First-principles data

amorphous InGaZnO4 (cooled at 3 K/ps), O atom (neighbours In at 2.06 Å (which has 5 O), Zn at 2.07 Å (5 O), In at 2.19 Å (6 O), In at 2.55 Å (6 O)), defect-free, quenched sample 6, 1 eV broadening, energy scale calibrated to ZnO's measured peak / r2SCAN with a full core hole (remark: not checked against measurements; a learned potential made the glass) / X-ray absorption cross-section σ at O K-edge peak 1 of 4 0.97 Mb / oxygen K-edge photoabsorption cross section at peak 2 of 4 0.81 Mb / oxygen K-edge X-ray absorption cross section at peak 3 of 4 0.38 Mb / σ_abs at the 4th of 4 O K-edge maxima 0.39 Mb